Relaxed structures from a DFT study of interstitial O near the interface of amorphous ZrO2 on amorphous SiO2

They can include metastable forms and reference structures, such as a clean host or a free molecule. Learned potentials proposed many of the starting structures, and made any amorphous part.

A periodic cell (O151Si35Zr40), relaxed in r2SCAN:
226
Lattice="11 0 0 0 11 0 0 0 24.5741" pbc="T T T"
O 7.037 3.687 0.106
Zr 8.038 7.406 0.07
Si 8.021 2.368 0.179
Zr 3.233 10.757 0.258
O 0.734 8.649 0.478
O 1.184 3.289 0.555
O 7.06 1.239 0.906
Zr 4.318 7.598 0.913
O 9.327 2.816 1.061
Zr 10.626 4.691 1.15
O 1.512 0.288 1.337
O 8.73 5.774 1.258
O 6.238 8.046 1.256
Zr 10.744 10.269 1.271
O 9.012 8.698 1.459
Zr 7.299 10.105 1.54
O 3.929 0.871 1.885
O 3.373 9.265 1.924
O 9.091 0.187 2.059
Zr 2.221 2.176 2.11
O 4.16 3.336 2.429
O 0.528 6.01 2.377
O 3.394 6.706 2.492
Zr 5.67 1.951 2.645
Zr 7.795 4.98 2.89
O 5.857 10.834 2.924
O 7.398 2.983 2.953
O 0.206 9.132 3.025
O 0.256 1.76 3.094
Zr 9.291 1.968 3.202
O 9.763 4.214 3.22
Zr 1.681 7.691 3.312
O 1.755 3.745 3.405
O 5.874 5.449 3.445
O 7.622 9.269 3.425
Zr 3.825 4.988 3.629
Zr 9.38 8.333 3.622
Zr 3.702 10.498 3.553
O 2.617 1.14 4.023
O 8.242 6.616 4.031
Zr 0.258 5.11 4.431
O 8.319 0.666 4.511
O 5.474 1.74 4.628
O 2.751 8.851 4.557
O 2.166 6.067 4.662
O 10.921 7.172 4.675
Zr 6.739 10.279 4.951
Zr 1.141 2.15 5.069
O 4.731 10.286 5.234
O 9.902 2.55 5.362
O 3.846 3.928 5.377
Zr 6.575 6.331 5.401
O 7.422 4.422 5.451
O 6.229 8.322 5.499
O 0.264 0.33 5.614
O 4.546 6.361 5.595
O 9.274 8.997 5.578
O 1.221 4.01 5.869
O 10.041 5.34 6.201
Zr 9.256 0.575 6.332
Zr 4.491 2.203 6.318
Zr 4.251 8.463 6.256
Zr 2.777 5.297 6.63
Zr 9.97 7.378 6.65
O 2.413 1.7 6.719
Zr 8.774 3.804 6.695
O 7.383 10.822 6.828
O 7.928 6.769 7.016
Zr 1.142 10.332 7.103
O 3.022 9.864 7.174
O 0.689 8.328 7.29
O 4.936 0.638 7.559
O 8.473 1.985 7.553
O 5.85 2.977 7.638
O 3.264 7.086 7.602
O 1.183 5.645 7.948
O 10.225 10.585 7.899
O 5.14 8.88 8.04
O 3.345 3.852 8.068
O 0.091 3.015 8.19
Zr 6.749 1.084 8.463
O 5.738 5.785 8.52
Zr 1.921 2.348 8.729
O 8.633 4.457 8.797
O 1.664 0.302 8.875
O 9.841 6.872 8.861
Zr 7.806 6.41 9.009
Zr 1.703 7.417 8.976
Zr 3.856 10.591 9.01
Zr 10.776 4.682 9.221
Zr 5.013 4.025 9.327
Zr 4.834 7.553 9.503
O 8.245 0.069 9.644
O 3.733 1.755 9.687
O 6.95 8.01 9.729
O 3.114 8.776 9.65
Zr 10.228 10.542 9.918
O 5.766 10.873 9.854
O 0.489 8.825 10.024
O 6.506 2.713 10.098
O 3.323 6.232 10.174
O 0.775 6.103 10.414
O 1.385 3.596 10.462
O 6.409 5.41 10.701
Zr 7.184 9.746 10.874
O 10.871 1.048 10.968
O 9.87 3.858 11.016
Zr 7.863 3.812 11.133
O 9.206 9.165 11.063
O 3.993 3.885 11.213
Zr 10.446 7.53 11.182
O 8.729 6.291 11.298
O 5.083 8.588 11.32
O 3.741 10.819 11.571
Zr 4.104 1.863 11.714
Zr 2.431 5.29 11.705
Zr 0.168 2.652 12.031
O 6.717 5.301 12.152
Si 4.186 9.474 12.341
O 7.413 10.95 12.405
O 2.27 1.973 12.575
O 8.091 2.512 12.605
O 0.931 7.011 12.583
Si 8.095 6.649 12.815
O 7.219 8.041 12.815
O 5.603 1.788 12.985
O 2.92 8.773 13.077
Si 7.145 1.314 13.199
O 0.885 4.3 13.313
O 3.463 5.966 13.282
O 9.622 7.395 13.3
O 5.255 9.732 13.571
O 0.172 1.829 13.905
Si 1.714 1.419 14.035
Si 0.134 7.243 13.972
O 7.851 5.765 14.149
Si 6.311 8.615 14.088
O 1.875 10.852 14.166
Si 2.146 9.306 14.399
O 5.501 7.297 14.549
Si 4.396 6.089 14.579
O 0.706 8.601 14.618
O 7.5 1.012 14.751
O 9.601 4.027 14.784
Si 0.18 4.465 14.791
O 5.069 4.62 14.797
O 2.686 2.119 15.104
O 0.222 6.076 15.052
O 7.313 9.338 15.15
Si 8.338 4.842 15.387
O 3.062 9.129 15.711
Si 7.748 10.8 15.775
O 7.185 3.865 15.981
O 3.634 6.378 16.004
Si 5.567 3.862 16.142
O 0.755 3.827 16.158
O 4.966 2.365 16.315
O 9.274 10.855 16.35
Si 3.433 1.904 16.524
O 8.788 5.829 16.592
O 3.272 0.39 17.007
O 0.377 1.321 17.037
O 6.84 0.068 17.079
Si 3.359 9.804 17.14
Si 0.979 2.81 17.394
O 4.949 4.639 17.439
Si 4.349 6.154 17.445
Si 10.044 0.559 17.592
O 2.583 2.756 17.611
O 5.69 7.027 17.68
O 4.845 9.511 17.656
Si 8.995 5.743 18.188
Si 6.176 10.186 18.231
O 2.403 9.132 18.254
O 9.178 1.691 18.395
O 10.378 6.448 18.625
O 3.301 6.592 18.595
O 8.857 4.218 18.662
O 7.087 8.941 18.723
O 10.38 10.463 18.739
O 0.269 3.251 18.786
O 7.88 6.503 19.028
Si 6.593 7.417 18.955
Si 9.719 2.992 19.21
Si 2.671 7.921 19.303
O 5.952 0.137 19.513
Si 10.741 7.158 20.033
O 1.287 7.529 19.957
Si 9.877 10.126 20.247
O 5.866 7.164 20.373
O 9.915 8.517 20.374
O 3.636 8.441 20.515
O 8.385 10.672 20.551
Si 6.952 0.389 20.754
O 9.55 2.853 20.824
O 7.123 1.977 20.947
O 10.493 6.106 21.252
O 10.857 10.871 21.317
Si 4.682 7.556 21.39
Si 8.241 2.79 21.785
O 3.887 6.252 21.927
O 6.235 10.826 22.081
O 7.675 4.255 22.167
O 5.367 8.405 22.608
O 1.028 7.519 22.725
Si 0.36 0.311 22.785
O 0.919 1.853 22.794
Si 10.677 6.57 22.798
O 5.136 4.193 22.948
O 2.537 4.089 22.961
Si 3.811 5.119 23.101
O 1.662 10.275 23.13
O 8.485 2.034 23.217
Si 6.082 9.731 23.228
O 9.42 7.448 23.267
Si 6.638 4.603 23.374
Si 1.909 2.786 23.707
Si 1.564 8.665 23.691
O 6.742 6.141 23.779
O 10.842 5.371 23.876
O 7.48 9.405 23.992
O 10.355 10.992 23.984
O 3.14 8.62 24.061
O 3.036 1.78 24.302
O 3.846 5.906 24.508
O 5.196 10.314 24.464

A periodic cell (O151Si35Zr40, charge -1, net moment 1 μB), relaxed in r2SCAN:
226
Lattice="11 0 0 0 11 0 0 0 24.5741" pbc="T T T"
Zr 8.109 7.374 0.121
Si 8.024 2.33 0.231
O 7.067 3.672 0.163
Zr 3.288 10.77 0.217
O 1.29 3.243 0.524
O 0.76 8.687 0.463
O 7.043 1.207 0.936
Zr 4.37 7.622 0.904
O 9.37 2.761 1.054
Zr 10.689 4.633 1.158
O 1.583 0.305 1.253
O 8.805 5.723 1.252
O 6.306 8.006 1.287
Zr 10.793 10.317 1.282
O 9.05 8.7 1.473
Zr 7.303 10.067 1.549
O 3.969 0.869 1.847
O 3.368 9.238 1.922
O 9.101 0.169 2.048
Zr 2.263 2.159 2.117
O 0.606 5.977 2.321
O 4.197 3.325 2.446
O 3.445 6.694 2.452
Zr 5.7 1.935 2.653
O 7.441 2.954 2.921
Zr 7.845 4.954 2.91
O 5.846 10.807 2.925
O 0.298 1.665 3.033
O 0.274 9.176 2.999
Zr 9.337 1.936 3.191
O 9.824 4.178 3.197
Zr 1.732 7.7 3.27
O 1.738 3.697 3.38
O 5.913 5.477 3.368
O 7.652 9.306 3.44
Zr 3.728 10.472 3.543
Zr 3.907 5.008 3.633
Zr 9.434 8.391 3.615
O 8.294 6.674 3.947
O 2.662 1.124 3.999
Zr 0.327 5.115 4.382
O 8.335 0.674 4.509
O 2.803 8.822 4.544
O 5.564 1.712 4.645
O 2.232 6.054 4.625
O 10.999 7.196 4.585
Zr 6.729 10.329 4.953
Zr 1.173 2.128 5.053
O 9.992 2.489 5.284
O 3.881 3.894 5.347
O 7.493 4.461 5.258
Zr 6.637 6.392 5.329
O 4.716 10.322 5.255
O 6.211 8.361 5.428
O 0.318 0.293 5.601
O 4.61 6.33 5.578
O 9.359 9.063 5.563
O 1.258 3.994 5.835
O 10.059 5.346 6.049
Zr 9.299 0.49 6.322
Zr 4.527 2.178 6.309
Zr 4.276 8.453 6.27
Zr 8.822 3.76 6.52
Zr 2.796 5.275 6.622
Zr 10.033 7.377 6.596
O 2.445 1.671 6.69
O 7.414 10.774 6.834
O 7.946 6.832 6.877
Zr 1.205 10.353 7.117
O 0.768 8.359 7.234
O 3.083 9.866 7.189
O 8.502 1.952 7.463
O 4.994 0.641 7.582
O 5.901 2.967 7.607
O 3.269 7.069 7.574
O 1.166 5.642 7.882
O 10.301 10.611 7.935
O 3.37 3.833 8.032
O 0.136 3 8.146
O 5.179 8.824 8.051
O 5.678 5.827 8.332
O 8.703 4.503 8.411
Zr 6.817 1.092 8.485
O 9.866 7.008 8.637
Zr 1.949 2.374 8.704
O 1.768 0.326 8.889
Zr 7.831 6.392 8.886
Zr 1.696 7.391 8.951
Zr 3.897 10.59 9.022
Zr 10.672 4.659 9.178
Zr 5.077 3.913 9.337
Zr 4.846 7.532 9.549
O 8.272 0.008 9.655
O 3.814 1.812 9.685
O 3.147 8.762 9.65
O 6.969 7.959 9.759
O 5.802 10.847 9.851
O 0.454 8.725 10.024
Zr 10.238 10.431 9.952
O 6.555 2.71 10.126
O 6.361 5.334 10.229
O 3.29 6.244 10.178
O 0.75 6.037 10.324
O 1.355 3.541 10.467
O 8.984 5.88 10.635
O 9.745 3.517 10.774
Zr 7.177 9.719 10.887
O 10.956 0.838 11.065
Zr 10.298 7.357 11.08
O 9.167 9.059 11.1
O 3.977 3.897 11.234
Zr 7.843 4.011 11.269
O 5.116 8.589 11.387
O 3.732 10.82 11.524
Zr 4.053 1.88 11.727
Zr 2.369 5.248 11.651
Zr 0.084 2.567 11.946
Si 4.155 9.494 12.34
O 7.372 10.931 12.433
O 0.861 6.969 12.486
O 2.212 1.953 12.574
O 8.063 2.514 12.603
O 7.488 5.4 12.705
O 5.562 1.799 12.971
O 2.862 8.805 13.052
Si 7.113 1.332 13.177
O 0.725 4.275 13.188
O 7.205 8.063 13.203
O 3.345 5.931 13.294
O 9.566 7.158 13.259
Si 7.986 6.664 13.527
O 5.147 9.808 13.623
O 0.076 1.861 13.888
Si 0.128 7.162 13.899
Si 1.612 1.432 14.02
O 1.724 10.857 14.162
Si 6.131 8.702 14.277
Si 2.056 9.32 14.363
O 0.642 8.544 14.545
O 9.401 4.146 14.577
Si 4.225 6.109 14.616
Si 0.025 4.421 14.669
O 5.243 7.395 14.653
O 7.391 1.067 14.766
O 5.021 4.7 14.854
O 0.217 6.017 14.998
O 2.591 2.135 15.084
O 7.875 6.25 15.093
O 7.045 9.466 15.395
Si 8.344 4.784 15.64
O 2.956 9.19 15.698
Si 7.614 10.935 15.873
O 0.552 3.731 16.028
O 3.375 6.308 16.01
O 7.088 3.861 16.103
Si 5.467 3.925 16.206
O 4.808 2.447 16.385
O 9.164 10.956 16.392
Si 3.267 1.976 16.54
O 9.252 5.062 16.932
O 3.023 0.474 17.045
O 0.252 1.362 17.149
Si 3.27 9.894 17.112
O 6.839 0.311 17.244
Si 0.798 2.889 17.375
O 4.873 4.747 17.492
Si 4.076 6.166 17.465
O 4.804 9.787 17.517
O 2.409 2.886 17.578
Si 9.888 0.649 17.668
O 5.229 7.266 17.731
O 2.425 9.122 18.246
Si 6.099 10.325 18.264
O 9.055 1.841 18.44
Si 8.938 5.648 18.382
O 7.593 6.488 18.36
O 2.975 6.479 18.614
O 0.096 3.424 18.747
O 6.95 8.998 18.662
O 10.169 6.591 18.79
Si 6.426 7.471 18.787
O 10.177 10.528 18.804
O 8.708 4.37 19.336
Si 2.587 7.911 19.309
Si 9.633 3.051 19.372
O 5.833 0.148 19.627
O 1.174 7.749 20.01
Si 10.661 7.27 20.156
O 5.971 7.114 20.304
Si 9.759 10.185 20.334
O 3.689 8.344 20.433
O 9.782 8.582 20.522
O 8.266 10.7 20.657
Si 6.843 0.433 20.854
O 7.07 2.018 21.011
O 9.601 2.656 20.954
O 10.517 6.142 21.312
Si 4.765 7.502 21.319
O 10.806 10.918 21.333
Si 8.253 2.729 21.865
O 3.987 6.196 21.864
O 6.145 10.889 22.201
O 7.78 4.225 22.253
O 5.422 8.39 22.523
Si 0.382 0.327 22.783
O 0.969 1.857 22.766
O 1.122 7.461 22.771
O 2.612 4.082 22.934
Si 10.756 6.54 22.867
O 5.211 4.176 22.969
Si 3.886 5.111 23.082
O 1.67 10.261 23.072
Si 6.112 9.678 23.248
O 8.432 1.937 23.275
Si 6.704 4.591 23.423
O 9.527 7.437 23.36
Si 1.999 2.76 23.664
Si 1.602 8.674 23.687
O 6.802 6.136 23.79
O 10.913 5.296 23.876
O 10.393 0.028 23.995
O 3.182 8.647 24.038
O 7.53 9.355 23.962
O 3.152 1.728 24.148
O 3.905 5.944 24.459
O 5.256 10.155 24.557

A periodic cell (O151Si35Zr40, charge -1, net moment 1 μB), relaxed in r2SCAN:
226
Lattice="11 0 0 0 11 0 0 0 24.5741" pbc="T T T"
O 5.276 10.113 0.002
Zr 8.122 7.362 0.142
Si 8.013 2.329 0.227
O 7.055 3.669 0.151
Zr 3.311 10.767 0.198
O 1.302 3.239 0.513
O 0.792 8.692 0.506
O 7.034 1.203 0.92
Zr 4.386 7.623 0.894
O 9.358 2.755 1.056
O 1.611 0.294 1.231
Zr 10.682 4.599 1.151
O 8.803 5.71 1.272
O 6.322 7.987 1.292
Zr 10.806 10.335 1.321
O 9.069 8.684 1.481
Zr 7.303 10.057 1.541
O 3.983 0.864 1.833
O 3.391 9.242 1.895
O 9.076 0.155 2.039
Zr 2.261 2.138 2.1
O 0.605 5.946 2.301
O 4.171 3.321 2.436
O 3.444 6.698 2.435
Zr 5.686 1.93 2.663
O 7.43 2.94 2.916
Zr 7.849 4.937 2.929
O 5.856 10.805 2.925
O 0.266 1.589 2.987
O 0.258 9.182 3.024
Zr 9.319 1.911 3.182
O 9.819 4.148 3.199
Zr 1.699 7.679 3.243
O 1.676 3.637 3.379
O 5.914 5.444 3.376
O 7.638 9.256 3.416
Zr 3.722 10.455 3.52
Zr 3.915 5.015 3.608
Zr 9.429 8.354 3.623
O 2.627 1.085 3.959
O 8.289 6.634 4.004
Zr 0.314 5.101 4.369
O 8.301 0.638 4.495
O 2.777 8.799 4.504
O 5.505 1.721 4.647
O 2.221 6.031 4.595
O 10.982 7.173 4.56
Zr 6.721 10.25 4.927
Zr 1.172 2.103 5.029
O 4.721 10.245 5.212
O 9.993 2.434 5.266
O 3.861 3.893 5.309
O 7.5 4.396 5.278
Zr 6.63 6.325 5.377
O 6.217 8.289 5.4
O 0.314 0.254 5.591
O 4.595 6.289 5.568
O 9.31 9.022 5.571
O 1.233 3.976 5.83
O 10.044 5.332 6.027
Zr 4.25 8.39 6.202
Zr 9.29 0.436 6.278
Zr 4.542 2.248 6.34
Zr 8.853 3.699 6.528
O 2.475 1.698 6.639
Zr 2.771 5.252 6.596
Zr 9.92 7.304 6.65
O 7.403 10.686 6.821
O 7.85 6.705 6.991
O 3.041 9.825 7.118
Zr 1.137 10.223 7.075
O 0.702 8.25 7.22
O 8.479 1.875 7.438
O 4.972 0.616 7.502
O 3.187 7.06 7.506
O 5.964 2.94 7.679
O 1.189 5.55 7.945
O 10.233 10.523 7.898
O 3.413 3.798 7.972
O 5.166 8.749 7.957
O 0.103 2.941 8.139
Zr 6.8 0.939 8.404
O 8.836 4.457 8.382
Zr 1.923 2.335 8.618
O 5.624 5.83 8.614
O 9.823 6.93 8.673
O 1.69 0.284 8.791
Zr 1.692 7.354 8.947
Zr 3.842 10.562 8.921
Zr 7.752 6.159 9.019
Zr 10.717 4.626 9.213
Zr 5.07 3.943 9.325
Zr 4.859 7.582 9.53
O 3.715 1.69 9.626
O 3.123 8.779 9.614
O 8.228 0.002 9.677
O 5.777 10.582 9.699
O 6.953 7.793 9.908
Zr 10.207 10.434 9.914
O 0.437 8.733 9.976
O 5.886 2.166 10.23
O 6.879 4.471 10.246
O 3.283 6.295 10.181
O 1.415 3.534 10.401
O 0.759 6.044 10.369
O 9.017 5.937 10.773
O 9.843 3.58 10.922
Zr 7.153 9.666 10.919
O 10.966 0.838 11.002
Zr 10.333 7.41 11.107
O 9.162 9.087 11.116
O 3.981 3.919 11.174
O 5.12 8.582 11.468
Zr 2.391 5.268 11.632
O 3.793 10.846 11.555
Zr 4.159 1.883 11.684
Zr 8.096 4.229 11.744
Zr 0.232 2.535 11.908
Si 4.179 9.528 12.389
O 7.216 10.974 12.392
O 0.885 7.057 12.51
O 2.291 1.985 12.56
O 7.96 2.499 12.707
O 7.439 5.708 12.892
O 5.473 1.83 13.132
O 2.884 8.84 13.103
O 0.75 4.318 13.168
Si 7.01 1.315 13.251
O 3.374 5.967 13.257
O 9.622 7.324 13.349
O 7.285 8.314 13.341
Si 8.051 6.928 13.698
O 5.114 9.884 13.71
O 0.151 1.871 13.852
Si 0.195 7.256 13.941
Si 1.699 1.488 14.016
O 1.835 10.924 14.23
Si 6.098 8.798 14.373
Si 2.128 9.379 14.428
O 9.393 4.315 14.502
Si 0.05 4.491 14.636
Si 4.245 6.151 14.58
O 5.283 7.419 14.617
O 0.711 8.614 14.625
O 7.358 1.018 14.815
O 5.027 4.74 14.828
O 0.288 6.07 15.001
O 2.636 2.244 15.078
O 7.983 6.451 15.248
O 6.942 9.497 15.579
Si 8.378 4.913 15.654
O 3.026 9.235 15.765
O 0.498 3.735 15.988
O 3.392 6.372 15.968
Si 7.573 10.959 15.985
O 7.112 3.981 16.063
Si 5.487 4.002 16.193
O 4.842 2.524 16.409
Si 3.295 2.063 16.537
O 9.133 10.974 16.46
O 3.053 0.558 17.034
O 9.302 5.059 16.953
O 0.251 1.39 17.161
Si 3.268 9.979 17.174
O 6.812 0.388 17.347
Si 0.787 2.928 17.353
Si 4.102 6.258 17.423
O 4.886 4.831 17.469
O 2.398 2.962 17.554
Si 9.895 0.679 17.708
O 5.286 7.332 17.66
O 4.769 9.844 17.672
O 7.634 6.539 18.347
O 2.368 9.232 18.288
Si 8.968 5.68 18.392
Si 6.093 10.374 18.361
O 9.067 1.875 18.472
O 3.005 6.595 18.565
O 0.099 3.473 18.729
O 6.965 9.045 18.702
O 10.204 6.618 18.795
Si 6.449 7.51 18.762
O 10.195 10.561 18.84
Si 2.587 7.991 19.311
Si 9.651 3.095 19.384
O 8.718 4.41 19.352
O 5.829 0.173 19.732
O 1.196 7.765 20.038
Si 10.681 7.289 20.172
O 5.949 7.111 20.255
O 3.7 8.399 20.43
Si 9.77 10.2 20.364
O 9.793 8.595 20.535
O 8.279 10.717 20.697
Si 6.872 0.473 20.922
O 7.112 2.059 21.026
O 9.643 2.706 20.968
O 10.532 6.151 21.315
Si 4.773 7.529 21.294
O 10.817 10.924 21.362
Si 8.295 2.77 21.879
O 3.989 6.232 21.855
O 7.816 4.261 22.27
O 6.192 10.953 22.285
O 5.463 8.425 22.473
Si 0.394 0.328 22.811
O 0.984 1.855 22.772
O 1.12 7.453 22.805
O 2.627 4.09 22.921
O 5.226 4.2 22.928
Si 10.755 6.531 22.877
Si 3.897 5.128 23.061
O 1.675 10.254 23.09
O 8.463 1.957 23.276
Si 6.142 9.682 23.258
Si 6.71 4.606 23.419
O 9.528 7.43 23.365
Si 2.021 2.765 23.655
Si 1.609 8.668 23.713
O 6.797 6.148 23.801
O 10.896 5.273 23.871
O 10.407 0.03 24.025
O 3.2 8.64 24.018
O 7.554 9.344 23.972
O 3.175 1.732 24.135
O 3.917 5.944 24.447

A periodic cell (O151Si35Zr40, charge -1, net moment 1 μB), relaxed in r2SCAN:
226
Lattice="11 0 0 0 11 0 0 0 24.5741" pbc="T T T"
O 7.033 3.661 0.116
Si 8.007 2.345 0.222
Zr 8.085 7.354 0.166
Zr 3.292 10.789 0.207
O 1.257 3.271 0.537
O 0.77 8.721 0.524
O 7.034 1.223 0.934
Zr 4.355 7.64 0.886
O 9.337 2.774 1.073
Zr 10.629 4.626 1.205
O 1.605 0.308 1.262
O 6.287 7.994 1.283
O 8.739 5.742 1.373
Zr 10.796 10.361 1.362
O 9.039 8.697 1.493
Zr 7.29 10.071 1.547
O 3.981 0.892 1.839
O 3.391 9.271 1.901
O 9.05 0.159 2.065
Zr 2.249 2.166 2.102
O 0.554 5.982 2.356
O 3.421 6.715 2.432
O 4.166 3.361 2.453
Zr 5.688 1.968 2.655
O 5.859 10.821 2.933
O 0.234 1.576 2.997
O 7.414 2.994 2.963
O 0.239 9.157 3.037
Zr 7.839 5.012 3.105
Zr 9.287 1.931 3.201
O 9.811 4.154 3.248
Zr 1.688 7.684 3.266
O 1.625 3.633 3.39
O 7.596 9.224 3.429
O 5.914 5.484 3.536
Zr 3.739 10.487 3.515
Zr 3.929 5.064 3.634
Zr 9.386 8.338 3.621
O 2.626 1.107 3.968
O 8.338 6.645 4.175
Zr 0.306 5.089 4.423
O 8.282 0.645 4.508
O 2.783 8.825 4.519
O 5.48 1.732 4.625
O 2.19 6.032 4.597
O 10.983 7.184 4.638
Zr 1.153 2.104 5.027
Zr 6.728 10.223 4.96
O 4.729 10.275 5.226
O 9.979 2.447 5.291
O 3.891 3.91 5.328
O 7.528 4.437 5.413
O 4.46 6.367 5.516
O 6.189 8.258 5.496
O 9.358 9.095 5.541
O 0.31 0.265 5.595
Zr 6.524 6.266 5.707
O 1.277 3.968 5.845
O 10.098 5.314 6.157
Zr 4.216 8.445 6.205
Zr 9.284 0.42 6.282
Zr 4.522 2.205 6.315
Zr 8.889 3.686 6.626
Zr 2.825 5.265 6.599
Zr 10.031 7.366 6.579
O 2.444 1.665 6.661
O 7.401 10.719 6.831
O 8.052 6.959 6.957
Zr 1.169 10.315 7.109
O 3.046 9.857 7.161
O 0.752 8.301 7.274
O 8.536 1.87 7.492
O 4.984 0.639 7.55
O 5.973 2.954 7.573
O 3.295 7.075 7.588
O 1.253 5.589 7.933
O 5.858 5.906 7.912
O 10.255 10.519 7.91
O 3.441 3.801 7.976
O 5.149 8.898 8.007
O 0.117 3.007 8.12
Zr 6.81 1.038 8.452
O 8.713 4.443 8.529
Zr 1.961 2.356 8.642
O 9.943 6.819 8.756
O 1.693 0.311 8.851
Zr 7.783 6.341 8.884
Zr 1.727 7.372 8.953
Zr 3.883 10.569 8.987
Zr 5.197 3.983 9.231
Zr 10.754 4.678 9.164
Zr 4.876 7.53 9.402
O 3.753 1.724 9.617
O 3.153 8.729 9.641
O 8.261 10.983 9.645
O 6.964 7.946 9.715
O 5.791 10.827 9.842
Zr 10.229 10.451 9.928
O 0.487 8.75 10.025
O 6.531 2.627 10.09
O 3.407 6.17 10.092
O 6.476 5.21 10.209
O 1.408 3.538 10.415
O 0.832 6.04 10.389
O 8.948 6.036 10.729
O 9.81 3.601 10.822
Zr 7.176 9.693 10.874
O 10.921 0.885 11.026
O 4.044 3.852 11.146
Zr 10.423 7.438 11.137
O 9.189 9.065 11.089
Zr 7.856 3.909 11.166
O 5.131 8.552 11.319
O 3.718 10.775 11.482
Zr 4.105 1.833 11.63
Zr 2.498 5.195 11.584
Zr 0.17 2.591 11.927
Si 4.183 9.454 12.283
O 7.411 10.928 12.406
O 2.285 1.968 12.532
O 0.926 7.037 12.536
O 7.97 2.54 12.609
O 7.829 5.479 12.554
O 5.529 1.718 12.967
O 2.925 8.766 13.058
Si 7.088 1.3 13.174
O 0.779 4.283 13.191
O 3.432 5.892 13.239
O 7.245 8.069 13.159
O 9.656 7.314 13.348
Si 8.113 6.737 13.503
O 5.198 9.792 13.547
O 0.153 1.828 13.841
Si 1.697 1.433 13.982
Si 0.22 7.213 13.959
O 1.854 10.862 14.135
Si 6.16 8.695 14.236
Si 2.17 9.326 14.377
O 9.45 4.138 14.571
Si 4.283 6.091 14.576
O 5.285 7.383 14.605
O 0.761 8.565 14.639
Si 0.073 4.432 14.661
O 7.398 1.042 14.758
O 5.095 4.694 14.831
O 0.264 6.024 15.011
O 7.86 6.202 15.006
O 2.635 2.162 15.064
O 7.055 9.447 15.377
Si 8.381 4.774 15.617
O 3.091 9.205 15.698
Si 7.612 10.917 15.875
O 0.575 3.722 16.019
O 3.418 6.298 15.959
O 7.136 3.852 16.108
Si 5.512 3.924 16.198
O 4.841 2.454 16.383
O 9.153 10.937 16.418
Si 3.297 1.987 16.524
O 9.276 5.13 16.898
O 3.051 0.483 17.019
O 0.259 1.352 17.14
Si 3.282 9.905 17.136
O 6.801 0.294 17.223
Si 0.816 2.877 17.363
Si 4.114 6.183 17.423
O 4.904 4.759 17.468
O 2.427 2.879 17.568
Si 9.9 0.639 17.678
O 5.28 7.273 17.674
O 4.773 9.779 17.66
O 2.365 9.127 18.214
Si 6.11 10.334 18.301
O 9.064 1.831 18.442
Si 8.959 5.662 18.371
O 7.622 6.51 18.368
O 3.008 6.51 18.561
O 0.108 3.418 18.73
O 6.974 9.009 18.672
O 10.195 6.579 18.813
Si 6.44 7.482 18.773
O 10.206 10.536 18.828
O 8.712 4.361 19.287
Si 2.588 7.921 19.28
Si 9.645 3.051 19.359
O 5.87 0.178 19.65
O 1.206 7.703 20.027
Si 10.683 7.258 20.182
O 5.951 7.112 20.276
O 3.696 8.374 20.389
Si 9.782 10.188 20.357
O 9.822 8.585 20.534
O 8.284 10.691 20.671
Si 6.877 0.447 20.879
O 9.625 2.687 20.947
O 7.105 2.031 21.018
O 10.512 6.145 21.348
Si 4.753 7.524 21.293
O 10.799 10.931 21.376
O 3.953 6.233 21.847
Si 8.282 2.755 21.866
O 7.786 4.247 22.235
O 6.173 10.911 22.223
O 5.42 8.413 22.491
Si 0.364 0.345 22.83
O 0.947 1.877 22.792
O 1.077 7.483 22.822
O 2.588 4.11 22.936
O 5.197 4.209 22.913
Si 10.714 6.557 22.906
Si 3.87 5.136 23.059
O 1.655 10.282 23.106
Si 6.119 9.68 23.247
O 8.469 1.962 23.274
Si 6.691 4.601 23.392
O 9.483 7.457 23.377
Si 1.973 2.795 23.68
Si 1.577 8.696 23.728
O 6.798 6.14 23.779
O 10.841 5.316 23.928
O 3.168 8.661 24.027
O 7.522 9.347 23.98
O 10.392 0.043 24.056
O 3.129 1.771 24.179
O 3.904 5.959 24.442
O 5.252 10.153 24.551
